We ran r²SCAN+rVV10 on the reaction Ge-Se + HF → Ge-F + H-Se of one molecule with one Ge-Se bond in non-crystalline GeSe (pristine site before the molecule arrives: 2.4 Å Ge–Se bond selected for low product energy, Ge coordinated by 4 Se, leaving Se by 2 Ge, angle to the bond 94°) (remark: a learned potential made the glass) and found that its attacked-Ge Bader charge is 0.96 e and its net atomic charge of the leaving Se from Bader analysis is -0.45 e.